First-principles data

the aqueous reaction HF + H13FSi9 (SMILES F[Si]12[SiH2][SiH]3[SiH2][SiH]([SiH2][SiH]1[SiH2]3)[SiH2]2) → H14F2Si9 (SMILES F[Si]1(F)[SiH2][SiH]2[SiH2][SiH2][SiH2][SiH]([SiH2]2)[SiH2]1) (pure water as a continuum only, non-dissociated solutes at 1 mol/L) was studied in ωB97M-V/SMD//B3LYP-D4 (remark: checked against only a few measurements; the continuum hydrates HF too weakly), where its ΔrG(25 °C) equals -105.1 kJ/mol and its electronic reaction energy equals -134.9 kJ/mol.

Within DFT (r2SCAN), Cl substituting for Si at the coincidence interface of Si-terminated CoSi2(111) with N-terminated wurtzite AlN(000-1) (solute coverage 1 atom per 1.10 nm², 9:13 coincidence cell, 13.9° rotation, AlN strained 0.7% and 0.7%) (remark: not checked against measurements; an idealized interface, with no sites tried inside the AlN; may not be fully relaxed) is found to have a lowest segregation energy, referenced to a substitutional site in bulk CoSi₂ (negative values favour segregation) of -2.00 eV.

A Cl atom (bonded to Si, and to Ru of the surface) of intact adsorbed SiMe3Cl on clean Ru(0001) (areal coverage of 0.99 per square nanometer) was studied in r2SCAN ΔSCF on r2SCAN+rVV10 geometries (remark: not checked against measurements; at best metastable, as a reacted form is lower), where its core-level Cl 2p3/2 binding-energy shift (relative to Cl bonded to Si in gaseous SiMe3Cl, after adding the adsorbate-free surface's work function) equals -0.50 eV, its initial-state part of the Cl 2p3/2 shift (relative to Cl bonded to Si in gaseous SiMe3Cl, after adding the adsorbate-free surface's work function) equals 2.09 eV and its final-state (screening) part of the Cl 2p3/2 shift (relative to Cl bonded to Si in gaseous SiMe3Cl, after adding the adsorbate-free surface's work function) equals -2.59 eV.

Within scalar-relativistic LDA, an isolated neutral Cr–Ta atom pair (lowest-lying state found, central collision (b = 0), energy in the centre-of-mass frame) (remark: not checked against measurements; lacks spin-orbit coupling, which matters here) is found to have a distance of closest approach r0 at E = 1 eV of 1.504 Å, a distance of closest approach r0 at E = 3 eV of 1.460 Å, a distance of closest approach r0 at E = 10 eV of 1.364 Å, a distance of closest approach r0 at E = 30 eV of 1.224 Å and a distance of closest approach r0 at E = 100 eV of 1.025 Å.

the Pd adatom on Pd-terminated Fe2P-type Pd2Si(11-20) (ideal cut, lowest-energy termination) was studied in r2SCAN + transition-state theory with r2SCAN vibrations (remark: this method missed its lab check on pure metals' adatoms; the vibrations may not be converged with the k-points; this ideal face wouldn't be stable in equilibrium; the crystal distorts easily, so it may depend on the cell; may be far off, as the crystal is nearly unstable; an unusually small prefactor, for which the harmonic approximation is untested), where its log10 of the defect diffusivity along [001] in cm²/s at 300 °C equals -11.5.

the fourth transition state in the aqueous cleavage of the Si-Ge bond of Si(GeH3)F2-GeH3 (a cluster model of SiGe) by HF2⁻ (3 further explicit waters, etchant at 1 mol/L, associative path; at this point: H transfer) was studied in ωB97M-V/SMD//B3LYP-D4, where its partial charge on the central Si from IAO population analysis equals 1.72 e and its IAO charge on the leaving Ge equals -0.25 e.

the reaction SiBr3Cl* → SiBr2Cl* + Br* on Si-terminated tetragonal MoSi2(112) was studied in optB88-vdW//rev-vdW-DF2 (remark: the same calculation in rev-vdW-DF2 missed its lab check), where its forward activation barrier from the adsorbed reactant equals 0.40 eV and its transition-state energy relative to the gas-phase reactant equals -0.24 eV.

C on O's site next to interstitial H in monoclinic HfO2 (space group P21/c) (charge -1, on the O site with 4 Hf at 2.14 to 2.25 Å) was studied in DFT (r2SCAN), where its QTAIM charge of a single O atom 4.7 Å away from the defect centre equals -1.30 e.